Calculated properties

crystal, space group, functional, result
rock-salt ScAs, Fm-3m, r²SCAN, surface energy of the lowest termination of the easiest face 0.75 J/m²; work function of the lowest termination of the easiest face 4.32 eV
Sc5SbTe4, I4/m, r2SCAN+rVV10, surface energy of the lowest termination of the easiest face 0.49 J/m²
211 MAX phase AlTa2C, -, r²SCAN, surface energy of the lowest termination of the easiest face 1.99 J/m²; work function of the lowest termination of the easiest face 4.26 eV
NaCl-type scandium monoselenide, -, r²SCAN, surface energy of the lowest termination of the easiest face 0.42 J/m²; work function of the lowest termination of the easiest face 3.08 eV
In2CdGeAs4, I-4, r2SCAN+rVV10, surface energy of the lowest termination of the easiest face 0.72 J/m²
intermetallic LaAuIn, P-62m, r2SCAN+rVV10, surface energy of the lowest termination of the easiest face 1.13 J/m²
intermetallic LaPdCu, P-62m, r²SCAN, surface energy of the lowest termination of the easiest face 1.01 J/m²
Nb4AlC3, P63/mmc, r²SCAN, surface energy of the lowest termination of the easiest face 2.11 J/m²; work function of the lowest termination of the easiest face 3.89 eV
hafnium tantalum arsenide HfTaAs, Pnma, r²SCAN, surface energy of the lowest termination of the easiest face 1.61 J/m²
yttrium indium nitride Y6In2N, Fm-3m, r²SCAN, surface energy of the lowest termination of the easiest face 0.84 J/m²; work function of the lowest termination of the easiest face 3.05 eV
palladium telluride Pd6Te, R-3m, r²SCAN, surface energy of the lowest termination of the easiest face 0.31 J/m²; work function of the lowest termination of the easiest face 4.55 eV
La2NBr, P63/mmc, r²SCAN, surface energy of the lowest termination of the easiest face 0.55 J/m²